## Pt1 Ru2 Ti1 (space group #123)
hybrid DFT (HSE06) results
lowest Γ-point phonon frequency excluding acoustic modes (imaginary reported as negative): 118.4 cm^-1

## zinc-blende BeS, +1% biaxial strain in the (110) plane
DFT-PBEsol results
lowest Γ-point phonon frequency excluding acoustic modes (imaginary reported as negative): 560.1 cm^-1

## Ag1 Ir1 S2 (space group #164), on the lattice of NaIrS2
DFT-PBEsol results
lowest Γ-point phonon frequency excluding acoustic modes (imaginary reported as negative): -36.81 cm^-1

## L21 MnPd$_2$In
PET-OMat-S (machine-learned potential) results
lowest Γ-point phonon frequency excluding acoustic modes (imaginary reported as negative): 103.3 cm^-1

## L12 AlCu3 (space group Pm-3m), at 3 GPa
DFT (LDA) results
lowest Γ-point phonon frequency excluding acoustic modes (imaginary reported as negative): 173.9 cm^-1

## In2 N4 Sn1 Zn1 (space group #82), on the lattice of ZnGa2SnN4
DFT-PBEsol results
lowest Γ-point phonon frequency excluding acoustic modes (imaginary reported as negative): 102.0 cm^-1

## Sc4La3GaO12 (space group P-1)
DFT-PBEsol results
lowest Γ-point phonon frequency excluding acoustic modes (imaginary reported as negative): -82.61 cm^-1
mean high-frequency relative permittivity: 4.726
zero-frequency electronic refractive index (directional average): 2.174

## Te2 V1 (space group #164), +3.6% shear strain between [1-100] and [0001]
HSE06+D3(BJ) results
lowest Γ-point phonon frequency excluding acoustic modes (imaginary reported as negative): 103.9 cm^-1

## Ge1 O4 Sr2 (space group #40), -1% biaxial strain in the (010) plane
DFT-PBEsol results
lowest Γ-point phonon frequency excluding acoustic modes (imaginary reported as negative): 78.86 cm^-1
mean high-frequency relative permittivity: 3.459
zero-frequency electronic refractive index (directional average): 1.860

## Mg2Cd3STe4 (space group R3m)
PET-OMAD-S (machine-learned potential) results
lowest Γ-point phonon frequency excluding acoustic modes (imaginary reported as negative): 20.24 cm^-1

## Ag2CO3 (space group P21/m), +2.25% shear strain between [001] and [010]
DFT-PBEsol results
lowest Γ-point phonon frequency excluding acoustic modes (imaginary reported as negative): 16.97 cm^-1

## Ga3 In1 S1 Te3 (space group #156)
MACE-MPA-0+D3(BJ) (machine-learned potential) results
lowest Γ-point phonon frequency excluding acoustic modes (imaginary reported as negative): 21.90 cm^-1

## Hg2 Se1 Te1 (space group #156), +2.25% uniaxial strain along [1-100]
DFT-PBEsol results
lowest Γ-point phonon frequency excluding acoustic modes (imaginary reported as negative): 17.00 cm^-1

## Al3 As3 Ga1 Sb1 (space group #160), -1.2% uniaxial strain along [1-100]
DFT-PBEsol results
lowest Γ-point phonon frequency excluding acoustic modes (imaginary reported as negative): 42.29 cm^-1

## Ba3 Ca1 Te4 (space group #65), +2% biaxial strain in the (001) plane, other dimensions held
DFT (r2SCAN) results
lowest Γ-point phonon frequency excluding acoustic modes (imaginary reported as negative): 44.42 cm^-1
mean high-frequency relative permittivity: 5.376
zero-frequency electronic refractive index (directional average): 2.319

## Ag1 Mg4 Sc1 (space group #123)
AM05 results
lowest Γ-point phonon frequency excluding acoustic modes (imaginary reported as negative): 83.64 cm^-1